First-principles data

Crystal & Symmetry & System & Functional & Remark & Result \\
\hline
wet-etch step in which aqueous HF$_2$⁻ breaks the Si-H bond of the silicon model cluster SiH(SiH$_3$)F-H & - & explicit solvation by 3 further H2O, 1 mol dm⁻³ etchant, by an associative mechanism & ωB97M-V/C-PCM//B3LYP-D4 & this method missed its lab check; the change with temperature is unreliable & log10 of the Eyring rate constant per bond (s⁻¹) at 80 °C and 1 M etchant 3.3 \\
amorphous In-Ga-Zn oxide (In:Ga:Zn = 5:1:6) & - & Zn atom (bonded to 5 O; 3.57 Å from the defect) at an O vacancy holding two H (charge 0; as two H on metals; the missing O was bonded to 4 Zn; nearest metals Zn at 1.9 Å, Zn at 1.9 Å, Zn at 1.9 Å, Zn at 2.2 Å and Ga at 3.5 Å) & r2SCAN meta-GGA & such values missed their lab check; a learned potential made the glass & zinc-67 quadrupolar coupling C_Q -24.5 MHz; asymmetry η$_Q$ of the quadrupole coupling tensor 0.89 \\
Si$_2$CN$_4$ & Aea2, No. 41 & Mn interstitial defect & HSE06 hybrid DFT & a lower state may be missing; this method missed its lab check on levels & E$_{ZPL}$ (electron capture, initial charge +2) 3.14 eV; Franck–Condon relaxation energy on electron trapping by the +2 charge state 1.14 eV; average phonon energy for electron capture in charge state +2 70 meV; S (Huang–Rhys, lower bound) for e⁻ capture at q = +2 16.4; classical activation energy for non-radiative electron capture by a centre of charge +2 0.88 eV; peak photon energy emitted if electron capture by the +2 charge state is radiative 2.00 eV \\
4H-SiC & - & C-on-Si antisite next to B at the Si position, 4H polytype, charge 0, spin 1/2, on the quasi-cubic site of Si and the quasi-cubic site of Si, about C1 symmetry, nucleus: C with 4 C at 1.57 to 1.67 Å, part of the defect, 1.57 Å from the atom with the most spin & HSE06 hybrid DFT & - & principal ¹³C hyperfine coupling constant of smallest magnitude -22.6 MHz; ¹³C hyperfine principal value A$_2$ (intermediate in magnitude) -24.0 MHz; ¹³C hyperfine principal value A$_{zz}$ (largest in magnitude) -25.0 MHz; core-polarization correction to the ¹³C Fermi-contact hyperfine coupling 2.65 MHz \\
H interstitial near the Al$_2$O$_3$–Si(001) interface & - & 7.9 Å into the Si from interface 2 (lower Si(001) face against Al$_2$O$_3$), q=+1 bonding 2 Si, q=-1 bonding 1 Si & HISS & one site in one model; a metastable level in HSE06; its depth differs with its charge; the same calculation in HSE06 missed its lab check & (+1/0) charge transition level above the Si VBM 1.14 eV \\
outward diffusion of F at the Ru(10-10) surface & - & 1.4 F atoms/nm², from its most stable site 2.15 to 4.3 Å deep to that up to 2.15 Å deep & rev-vdW-DF2 & not checked against measurements & effective barrier for the overall process, ZPE not included 0.90 eV; ZPE correction to the activation energy -0.01 eV; pre-exponential factor at 300 °C 5.2e+12 s⁻¹ \\
TS of the protolysis Sn(NH$_2$)Cl$_3$(g) + NH$_3$(g) → Sn(NH$_2$)$_2$Cl$_2$(g) + HCl(g) & - & on the singlet potential energy surface & ωB97X-D3(BJ) & - & imag. freq. (abs. value) 358 cm^-1; Hirshfeld fragment charge (first reactant) -0.12 e \\
amorphous multicomponent oxide with In, Ga and Zn cations in a mole ratio of 2:1:1 & - & In atom (bonded to 5 O; 3.98 Å from the defect) at an O vacancy holding one H (charge -1; as H on metal; the missing O was bonded to 1 In, 2 Ga and 1 Zn; nearest metals Ga at 1.6 Å, Ga at 1.6 Å, Zn at 2.1 Å, In at 2.1 Å and In at 3.7 Å) & r2SCAN meta-GGA & such values missed their lab check, which had only other elements; a learned potential made the glass; it may ionize in a larger cell; metals trap two of the electrons, and in HSE06 such forms are almost never as stable as charge +1 & QCC C_Q for In-115 222 MHz; asymmetry η$_Q$ of the quadrupole coupling tensor 0.59 \\